- two-step thermal ALD of PtSi on the Si termination of PtSi(011) (axis convention b < a < c) with the Pt(CH$_3$)$_2$(CO)$_2$ half-cycle followed by the SiH$_3$Cl half-cycle, doses: 10 Pa for 2 s then 100 Pa for 10 s, with 5 s purges: a mean-field microkinetic model on r2SCAN+rVV10//rev-vdW-DF2 (worse than guessing on published processes) (remark: this model missed its lab check; growth from the precursor alone may be false; the model has no sink for the precursor's carbon, so any that stays limits growth; some by-products' volatility is assumed; saturation is unsure, as dense layers rebuild the surface; unlimited, CVD-like growth from an endless supply of gas, off the film's composition, with solid C favoured) net Pt growth per cycle (300 °C) 2.5 atoms/nm², net Si growth per cycle (300 °C) 0.12 atoms/nm², net Pt growth per cycle (400 °C) 14 atoms/nm², net Si growth per cycle (400 °C) 1.7 atoms/nm²